Calculated properties

Task: estimate the HSEsol result for Cs2AgAuCl2Br4 (100) (space group I4/mmm, No. 139) (slab thickness = 11.3 Å).
Answer: ionization potential 6.92 eV

Task: estimate the vdW-DF-cx result for Mg4NiAu2 (10-10) (space group R-3m, No. 166) (slab thickness = 3.9 Å).
Answer: work function Φ 3.18 eV

Q: What does r2SCAN give for the (110) surface of Pt3AgGa2 (space group P4/mmm) (6.1 Å film)?
A: The surface energy is 1.21 J/m2.

Task: estimate the HSE06 result for a neutral Se vacancy (site 3 of 5) in a sheet of Pt4S3Se5 (36-atom cell).
Answer: vertical height h between the lowest and highest atoms 2.835 angstrom, mean radial shift ⟨Δr⟩ of the defect's first neighbours (negative if inward) -0.024 angstrom and maximum atomic displacement in the host lattice 0.079 angstrom

Q: What does optB86b-vdW give for a (10-10) film of CdO (about 13 Å thick, with Te for the outermost O) (remark: doubtful)?
A: The work function Φ is 4.34 eV.

Task: estimate the PBEsol result for a tin dopant on a tantalum site in a sheet of PtTa2Se6 (site fraction 1/6).
Answer: density of electronic states g(E) within roughly 0.4 eV on either side of the Fermi level 0.268 states/eV per atom

Task: estimate the PBEsol result for CaNbVO6 (space group Cm, No. 8).
Answer: ΔHf -2.81 eV/atom

Q: What does r2SCAN give for CaCoSb2 (space group P4/nmm)?
A: The cell length a is 4.331 angstrom and the unit-cell edge length c is 10.01 angstrom.

Q: What does LDA give for Ru5Pt4 (space group I4/mmm) (remark: doubtful: it includes the strain energy of another functional's geometry)?
A: The ΔHf is 0.00 eV/atom.

Q: What does r2SCAN give for TiAg2Cu3Al4 (010) (space group Cm, No. 8) (slab thickness = 8.3 Å)?
A: The computed bandgap is 0.00 eV.

Q: What does r2SCAN give for CoAsTe (space group P213, No. 198)?
A: The computed lowest direct band-gap energy E_dir is 0.743 eV.

Task: estimate the r2SCAN result for a neutral gold vacancy in Mn2AuN (space group R-3m, No. 166) (28-site supercell).
Answer: density of electronic states g(E) within roughly 0.4 eV on either side of the Fermi level 0.529 states/eV per atom, spin polarization near the Fermi level 12.64 %, total spin moment ms of the cell 52.9 μB and highest spin moment of any atom 3.709 μB